Simulation summary

According to r2SCAN+rVV10, RePO3Cl6 (P21/c) has a formation energy of -1.23 eV per atom.

At the r2SCAN level, TiV2Ru (F-43m) shows a formation energy of -0.34 eV per atom.

At the r2SCAN level, RhLaGe (No. 109) shows a formation energy of -0.96 eV per atom.

According to r2SCAN+rVV10, C10H16ClN2S4Sb (No. 2) has a formation energy of -0.15 eV per atom.

At the r2SCAN level, Y8C3Se3S (No. 166) shows a formation energy of -1.44 eV per atom.

At the r2SCAN level, Ag4Pd2Sr3 (No. 12) shows a formation energy of -0.37 eV per atom.

According to r2SCAN, Pt3Sr2Ge (No. 166) has a formation energy of -0.87 eV per atom.

At the r2SCAN level, AuSrLiS2 (No. 13) shows a formation energy of -1.45 eV per atom.

At the r2SCAN level, InIr5Sc2B2 (No. 127) shows a formation energy of -0.81 eV per atom.

According to r2SCAN, langasite-type Ga2Ba3Ge4O14 has a formation energy of -2.32 eV per atom.

According to r2SCAN, Zr4HfGe4 (No. 92) has a formation energy of -0.90 eV per atom.

At the r2SCAN level, InPO4·H2O (No. 2) shows a formation energy of -1.86 eV per atom.

According to r2SCAN+rVV10, TaHPo2 (R3m) has a formation energy of -0.23 eV per atom.

According to r2SCAN, Y8Ge5As (No. 82) has a formation energy of -1.08 eV per atom.

According to r2SCAN, Ru2MoV3 (No. 123) has a formation energy of -0.29 eV per atom.

According to r2SCAN+rVV10, Rb3NaAg2As2 (Pm) has a formation energy of -0.43 eV per atom.

According to r2SCAN, SnGa4In5 (No. 8) has a formation energy of 0.08 eV per atom.

According to r2SCAN+U+rVV10, MoRb2CsCl6 (No. 59) has a formation energy of -1.89 eV per atom.

At the r2SCAN level, CoMnTa (No. 74) shows a formation energy of -0.14 eV per atom.

At the r2SCAN level, La2Mg4PtAg (Amm2) shows a formation energy of -0.49 eV per atom.

According to r2SCAN, SnInPt2 (No. 187) has a formation energy of -0.62 eV per atom.

According to r2SCAN, ZrHf2MgN (No. 123) has a formation energy of -0.74 eV per atom.

At the r2SCAN level, Ag5GdRa2S6 (No. 12) shows a formation energy of -1.20 eV per atom.

According to r2SCAN, Ga2Ti4CN (No. 164) has a formation energy of -1.09 eV per atom.